Simulation summary

the gas-phase reaction SiMe3(NHiPr) → SiMe3(NH2) + propene / PBE0-D3(BJ) (remark: not checked against measurements) / activation enthalpy at 298 K (one step): 280.0 kJ/mol / activation entropy at 298 K and 1 bar (one step): -7 J/(mol K)
bare a-HfO2 slab, etch step CCl4(g) → CCl3 (near the surface, with no covalent bond to it) + Cl (on 1 Hf), where the CCl3 is held as a cation (CCl4 breaking its C-Cl bond), in-plane supercell area: 1.19 nm2 / transition-state theory on RPBE//r2SCAN+rVV10 (remark: not checked against measurements; one patch of a glass that a learned potential made) / log10 of the rate of crossing the barrier in s⁻¹ (from the gas at 1 Torr, per free site, 250 °C): -5.4 / log10 of the rate of crossing the barrier in s⁻¹ (from the gas at 1 Torr, per free site, 600 °C): -2.3
amorphous Si3N4 with 4.3 NH2 and 4.3 NH per nm², reaction N-H* + MoF6 → N-MoF5* + HF at a full inhibitor layer of acetic acid (bound by AcOH + NH2* → C2H3O2* + NH3; 4.3 per nm²), 1.16 nm² cell / r2SCAN+rVV10 (remark: one patch of a glass that a learned potential made; the slab has a lower form) / Bader charge of the reacting N atom at the transition state: -1.91 e / Bader charge of the reacting H atom at the transition state: 0.63 e / Bader charge of the reacting Mo atom at the transition state: 3.07 e / Bader charge of the reacting F atom at the transition state: -0.70 e
wurtzite AlN with P on 4.17% of the anion sites, stress-free, Al48P2N46 cell / DFT-LDA (remark: the same calculation in r2SCAN+rVV10 missed its lab check) / electromechanical coupling kt²: 7.6 %
rutile SnO2 [P42/mnm], Si on Sn's site, neutral, 1e20 defects/cm³ / PBEsol (partly with r2SCAN force constants) + T-matrix and Boltzmann transport (remark: the same calculation in r2SCAN missed its lab check) / lattice thermal conductivity at 300 K (perpendicular to c): 27.7 W/(m K) / lattice thermal conductivity at 300 K (along c): 38.8 W/(m K)
amorphous Al2O3 on the (11-20) surface of ZnO, Al atom (bonded to 5 O at 1.81 to 1.94 Å; 5.3 Å into the amorphous Al2O3 from the interface) in a stack / HSE06 hybrid DFT (remark: one small model of the interface) / intrinsic-atomic-orbital (IAO) charge of Al (ground state): 1.31 e
an adlayer of CO on Ru(0001), 1.02 nm² cell / RPBE//rev-vdW-DF2 / mean adsorption energy per adsorbate (negative if bound) (12.8 per nm²): -1.13 eV / mean adsorption energy per adsorbate (negative if bound) (15.7 per nm²): -0.73 eV
silicon at the Σ11 (113)[1-10] symmetric tilt boundary of body-centered cubic Mo, one solute per 0.99 nm² of boundary area / RPBE (remark: only its sign in r2SCAN was checked against measurements) / Rice-Wang change in the work of separation per solute atom (negative if embrittling) (solute left where the cleavage finds it): -0.24 eV
MeSH adsorbed on α-cristobalite SiO2(101) with 4.9 single silanols per nm², non-dissociative adsorption, θ = 0.61 nm⁻² / RPBE-D3//r2SCAN+rVV10 (remark: the same calculation in r2SCAN+rVV10 missed its lab check) / adsorption energy (negative if bound): -0.50 eV
Si-I, fluorine–gold defect pair (F_i–Au_Si), charge +2, Cs but nearly C3v symmetry, local vibrational mode: the only one, mainly a stretch of Si-F / RPBE at r2SCAN's lattice / harmonic wavenumber (64-site cell, one k-point): 771 cm-1
m-ZrO2(-111), initially bare, θ(HBr) = 5.3 nm⁻², in-plane supercell area: 1.33 nm2 / r2SCAN+rVV10 (remark: a rebuilt layer, which a real surface needn't reach) / number of broken back bonds in the cell: 4
gaseous RhCp(CO)(PH3)⁺, cation of: carbonyl(cyclopentadienyl)(phosphine)rhodium / ωB97M-V//ωB97X-D3(BJ) / ground-state spin multiplicity: 2
the aqueous cleavage of the Si-O bond of Si(OSiH3)2(OH)-OSiH3 (a cluster model of SiO2) by NH3, 3 further explicit waters, etchant at 1 mol/L, associative path / r2SCAN-D4/SMD//B3LYP-D4 (remark: this method missed its lab check) / Gibbs energy of the reactant complex relative to the separated reactants (25 °C): 0.7 kJ/mol / Gibbs energy of the first transition state relative to the separated reactants (Si-N forms, 25 °C): 57.6 kJ/mol / Gibbs energy of the first intermediate relative to the separated reactants (adduct, 25 °C): 43.0 kJ/mol / Gibbs energy of the second transition state relative to the separated reactants (Si-O forms, 25 °C): 82.6 kJ/mol / Gibbs energy of the second intermediate relative to the separated reactants (adduct, 25 °C): 75.9 kJ/mol / Gibbs energy of the third transition state relative to the separated reactants (2 H transfers, 25 °C): 100.9 kJ/mol
gas-phase dissociative ionization e⁻ + GeMe(OH) → Ge(OH)⁺ + CH3 + 2 e⁻ / r2SCAN-D4//ωB97X-D3(BJ) (remark: not checked against measurements) / thermochemical threshold energy at 0 K: 9.57 eV
amorphous InGaZnO_x (In/Ga/Zn molar ratio 4/2/3), O atom (bonded to 1 Ga and 2 Zn; 2.69 Å from the defect) at an O vacancy holding one H (charge +1; as H on metal; the missing O was bonded to 2 In and 1 Zn; nearest metals In at 2.0 Å, Zn at 2.1 Å, In at 2.1 Å, Ga at 3.5 Å and In at 3.5 Å) / HSE06 on r2SCAN geometries (remark: such values missed their lab check; a learned potential made the glass; the sign means little, as η is near 1) / quadrupole coupling C_Q of ¹⁷O: 3.49 MHz
ZnInGaO4 [R3m], Zr on Zn's site, ordered model, charge +2, no free-carrier scattering, averaged over directions / r2SCAN + T-matrix and Boltzmann transport (remark: this method missed its lab check on dopants that give free carriers; the defect's scattering is probably a little low; the real, disordered material conducts heat much less well) / lattice thermal conductivity at 300 K (1e17 defects/cm³): 24.8 W/(m K) / lattice thermal conductivity at 300 K (1e18 defects/cm³): 24.7 W/(m K) / lattice thermal conductivity at 300 K (1e19 defects/cm³): 24.4 W/(m K) / lattice thermal conductivity at 300 K (1e20 defects/cm³): 21.9 W/(m K) / lattice thermal conductivity at 300 K (1e21 defects/cm³): 14.1 W/(m K)
an isolated pair of neutral K and Sr atoms, lowest electronic state found, the interaction energy over the bare nuclei's repulsion / scalar-relativistic r2SCAN (remark: not checked against measurements) / screening function (0.25 Å apart): 0.190 / screening function (0.3 Å apart): 0.149 / screening function (0.35 Å apart): 0.121 / screening function (0.4 Å apart): 0.0986 / screening function (0.45 Å apart): 0.0786 / screening function (0.5 Å apart): 0.0637
the gas-phase dissociative electron attachment e⁻ + AsF3 → AsF2⁻ + F / B2GP-PLYP-D3(BJ)//ωB97X-D3(BJ) (remark: not checked against measurements) / thermochemical threshold energy at 0 K: 3.85 eV
Sn-doped m-HfO2 (P21/c), 6.25 cat% Sn, zero external stress, random alloy modelled by one Hf30Sn2O64 SQS / DFT-LDA (remark: not checked against measurements) / calculated band gap (counting any defect levels): 3.6 eV
the gas-phase dissociation AlH2(SiH3) → AlH2 + SiH3 / ωB97M-V//ωB97X-D3(BJ) (remark: not checked against measurements) / bond dissociation energy at 0 K: 3.02 eV
fluorine substituting for oxygen in amorphous indium zinc oxide with In:Zn = 1:5, former O site (originally 3 × Zn at 1.96/1.98/2.00 Å, 1 × In at 2.23 Å), EF at CB edge, vs. 1/2 F2 and 1/2 O2 / HISS (remark: a learned potential made the glass; not checked against measurements; one site in one model) / formation energy (charge +1): -0.67 eV
HfAl2O5 in the amorphous state, reaction Al-O + H2O → Al-OH + H-O of one molecule with one Al-O bond, one typical bond, r(Al–O) = 1.77 Å, CN(attacked Al) = 4 O, CN(leaving O) = 2 Al + 1 Hf, θ at O = 113°, 142° relative to the bond / rev-vdW-DF2 on r2SCAN+rVV10 geometries (remark: the same calculation in r2SCAN+rVV10 missed its lab check on reaction energies; a learned potential made the glass; other bonds change too; the search is unsure in glasses with a metal; the attacked bond doesn't fully break) / reaction energy (from the free gas and the empty glass, negative if favourable): 0.50 eV
unsupported (100) nanosheet of 6 cation layers taken from the θ polymorph of Al2O3 (C2/m), 2×1 slab with HF adsorbed on both sides, 3 per 33 Å² on each, indexed to a 11.8 × 2.9 × 5.6 Å cell / r2SCAN+rVV10 (remark: not checked against measurements) / mean bond length in cation layer 1 (counted from the surface, mean of both faces): 1.817 Å / mean bond length in cation layer 2 (counted from the surface, mean of both faces): 1.851 Å / mean bond length in cation layer 3 (counted from the surface, mean of both faces): 1.850 Å
oxidative addition reaction RhCl(PF3)2 + SiH2Cl2 → Rh(SiH2Cl)Cl2(PF3)2 in the gas phase / ωB97M-V//ωB97X-D3(BJ) (remark: this method missed its lab check on transition metals' reaction enthalpies; a species has a lower, rearranged form) / reaction enthalpy at 298 K: -43.4 kJ/mol / Gibbs energy of reaction at 100 °C and 1 bar: 24.9 kJ/mol / Gibbs energy of reaction at 200 °C and 1 bar: 43.6 kJ/mol / Gibbs energy of reaction at 300 °C and 1 bar: 62.2 kJ/mol / Gibbs energy of reaction at 400 °C and 1 bar: 80.6 kJ/mol